Simulation summary

1. stannite Cu2MnSnSe4 (I-42m), -1% biaxial strain in the (001) plane: r2SCAN cell length a 5.706 angstrom, unit-cell parameter c 11.55 angstrom, theoretical density 5.443 g/cm3, nearest-neighbor distance averaged over all atoms 2.447 angstrom, min. Cu–1NN distance 2.410 angstrom, distance from copper to the furthest atom in its first coordination sphere 2.410 angstrom; vs measured: unstrained Cu2MnSnSe4 (tetragonal, I-42m): a = 5.744 Å, density = 5.43 g/cm³ (X-ray density)
2. InAlP2 (P-4m2), +1.5% biaxial strain in the (110) plane: PBEsol average volume per atom 23 A^3/atom
3. monoclinic Zr₂TiS₃H₃I₃ (Cm), at the lattice parameters of Zr₂TiS₃H₃Br₃: rVV10 (remark: without LO-TO splitting) top zone-centre optical mode 1248 cm^-1
4. PdSb2 (Pnnm): PBEsol ΔE_f -0.4 eV atom⁻¹
5. tetragonal K₂SeO₄ (I4/mmm), at the lattice parameters of K₂TeO₄: HSE06 computed lowest direct bandgap 2.307 eV
6. rocksalt MgSe, uniaxial strain ∥ [001]: +2.4%: DD-r2SCANH computed bandgap 3.1 eV; vs measured: unstrained MgSe (zinc blende, F-43m): band gap = 4.05 eV (300 K)
7. tetragonal KScO₂ (P4/nmm): r2SCAN (remark: without LO-TO splitting) top zone-centre optical mode 780 cm^-1
8. SrCu2SiS4 (I-42m), +3.6% biaxial strain in the (001) plane: r2SCAN+D3(BJ)-ATM (remark: without LO-TO splitting) top zone-centre optical mode 512 cm^-1
9. tetragonal RuRh₂Pt (I-4m2), uniaxial strain ∥ [001]: +0.5%: PBEsol average volume per atom 14 A^3/atom
10. tetragonal TaAuAl (P4/nmm): PET-OMat-S (machine-learned potential) softest optical mode frequency at q = 0 (negative if unstable) 59.16 cm^-1
11. Lu2BiAsO8 (C2), +2.4% biaxial strain in the (001) plane: r2SCAN (remark: doubtful: two programs disagree under PBEsol) min. As–1NN distance 1.702 angstrom
12. IrRuCuAl (F-43m): PBEsol softest optical mode frequency at q = 0 (negative if unstable) 145.9 cm^-1, λ 0.453, electron MFP at 300 K 3.746 nm
13. orthorhombic ZrS₂ (Pbca): PBEsol softest optical mode frequency at q = 0 (negative if unstable) 62.49 cm^-1
14. monoclinic ordered Mg₀.₅Zn₀.₅Se₀.₇₅Te₀.₂₅ (Pm): LDA average volume per atom 25 A^3/atom
15. Ba2Ta2O7 (Imma), +3.6% shear strain between [001] and [010]: r2SCAN computed bandgap 3.5 eV
16. monoclinic Mg₂La₂Ag₃AuIn₂ (C2): HSE06 average volume per atom 24 A^3/atom
17. trigonal ordered Mg₀.₁₂₅Cd₀.₈₇₅Te (P3m1): r2SCAN ΔE_f -0.6 eV atom⁻¹
18. WP2 (Cmc21), +2% biaxial strain in the (100) plane, other dimensions held: MACE-MPA-0 (machine-learned potential) softest optical mode frequency at q = 0 (negative if unstable) 80.46 cm^-1
19. rhombohedral ordered Mg₀.₄Cd₀.₆S (R-3m), under biaxial strain of +2% in the (10-10) plane: PET-OMAD-S+D3(BJ) (machine-learned potential) E_strain 6.709 meV/atom, half-trace of the in-plane stress tensor (compression negative) 2.896 GPa
20. cubic Ta (Im-3m), uniaxial strain ∥ [001]: +2%: HSE06 computed bandgap 0.0 eV; vs measured: unstrained Ta (Im-3m): band gap = 0 eV (a metal, no gap)
21. trigonal Mg₂Al₂S₃Te₂ (P-3m1), under biaxial strain of -2.4% in the (0001) plane: HSE06+D3 average volume per atom 23 A^3/atom
22. monoclinic NaLiSrBr₄ (Cm), under 1 GPa: DD-RSH-CAM computed bandgap 7.3 eV
23. CdIn2HfO6 (R3): HSE06 electron effective mass m* 0.29 m_0
24. rhombohedral ZnZrF₆ (R-3), uniaxial strain ∥ [0001]: -1.6%: ωB97X computed bandgap 13.6 eV
25. rhombohedral Bi₂Sn₃Sb₆ (R3m): PBEsol ΔE_f 0.0 eV atom⁻¹
26. PbSi3CGe3 (Amm2): LDA mean density of states in a window of roughly ±0.2 eV centred on E_F 0.269 states/eV per atom
27. MoS3 (Imma): r2SCAN distance from molybdenum to the furthest atom in its first coordination sphere 2.401 angstrom
28. hexagonal ordered CdW₀.₅Mo₀.₅N₂ (P-6m2): MACE-MPA-0 (machine-learned potential) average volume per atom 12 A^3/atom
29. SnPtS3Te (P3m1): HSE06 (remark: doubtful: it includes the strain energy of another functional's geometry) ΔE_f -0.3 eV atom⁻¹
30. orthorhombic Cu₆SnWSe₄S₄ (Imm2), under biaxial strain of +0.8% in the (010) plane: DD-RSH-CAM computed bandgap 1.8 eV
31. BaW2Se6 (C2/m): LDA (remark: doubtful: it includes the strain energy of another functional's geometry) ΔE_f -0.6 eV atom⁻¹
32. cubic PtNiSi (F-43m), at the lattice parameters of PtPdSi: r2SCAN (remark: doubtful) magnetic moment per atom 0.0 Bohr magnetons per atom